| formula | symmetry | theory | result |
|---|---|---|---|
| triclinic Rb3RuF6 | P-1 | r²SCAN | electrons per atom (filled shells, Rb 4p) 6.0; band centre from the valence band top (filled shells, Rb 4p) -10.96 eV; electrons per atom (filled shells, Ru 4d) 6.0; band centre from the valence band top (filled shells, Ru 4d) -2.30 eV; electrons per atom (filled shells, F 2p) 5.7; band centre from the valence band top (filled shells, F 2p) -5.14 eV |
| BaCa$_3$Al$_8$ | R3m | r²SCAN | interband ε2 (0.5 eV) 93; interband ε2 (0.75 eV) 47; interband ε2 (1 eV) 29; interband ε2 (1.25 eV) 19; interband ε2 (1.5 eV) 27; interband ε2 (2 eV) 17 |
| Ba$_4$Pd$_4$Ga | P4$_2$/n | r²SCAN | resistivity times mean free path along worst axis 37.3 ×10⁻¹⁶ Ω m² |
| MnCrSbF$_6$ | C2/c | r²SCAN+U | mean Bader basin volume (Mn) 10.3 Å³; mean Bader basin volume (Cr) 11.3 Å³; mean Bader basin volume (Sb) 26.9 Å³; mean Bader basin volume (F) 16.2 Å³ |
| NiFeSe$_4$ | P2$_1$/c | HSE | calculated band gap 1.6 eV |
| Y3MgIn | Cmcm | r²SCAN | resistivity times mean free path along worst axis 41.7 ×10⁻¹⁶ Ω m²; spin polarisation of current 16 % |
| Co$_2$Ni$_2$Rh | C2/m | r²SCAN | mean Bader basin volume (Co) 10.5 Å³; mean Bader basin volume (Ni) 10.7 Å³; mean Bader basin volume (Rh) 14.7 Å³ |
| RbMoO(PO$_4$)Cl | P4/nmm | HSE | calculated band gap 2.9 eV |
| SrYMgIn | P4mm | r²SCAN | volume 31 Å³ per atom |
| V$_2$MoO$_8$ | Cm | r²SCAN+rVV10 | mean Bader basin volume (V) 6.7 Å³; mean Bader basin volume (Mo) 8.9 Å³; mean Bader basin volume (O) 14.5 Å³ |
| CaAg$_2$Al$_2$ | I4/mmm | r²SCAN | shear modulus 21.0 GPa; Young's modulus 57.2 GPa; Poisson ratio 0.36; density 4.95 g/cm³; hydrostatic bulk modulus 67.9 GPa; universal anisotropy index 0.58 |
| C$_{10}$H$_7$Br$_3$N$_2$O | P$\bar{1}$ | HSE | calculated least direct gap 3.12 eV; calculated band gap with spin-orbit coupling 3.12 eV |
| C14H40Si6 | P-1 | r²SCAN+SOC | valence spin splitting 0.00 meV; valence spin splitting coefficient α 0.00 eV Å; conduction spin splitting 0.00 meV; conduction spin splitting coefficient α 0.00 eV Å |
| In$_2$GaSn | P4/mmm | r²SCAN | field gradient Vzz (In) 6.13 ×10²¹ V/m²; field gradient's asymmetry (In) 0.12; quadrupole coupling size (In) 114 MHz; highest NQR line (In) 19.1 MHz; field gradient Vzz (Ga) 4.01 ×10²¹ V/m²; field gradient's asymmetry (Ga) 0.00 |
| YPd$_{15}$Sn$_4$ | P4/mmm | r²SCAN | colour CIELAB (L*) 84; colour CIELAB (a*) -1; colour CIELAB (b*) 5; colour CIELAB (C*) 5 |
| Ta$_4$Mo$_3$Pt | Pmmm | r²SCAN | plasma frequency 4.65 eV; rms Fermi velocity 5.26 ×10⁵ m/s; resistivity times mean free path 13.0 ×10⁻¹⁶ Ω m²; lowest plasma frequency 4.56 eV; highest plasma frequency 4.75 eV; resistivity times mean free path along best axis 12.6 ×10⁻¹⁶ Ω m² |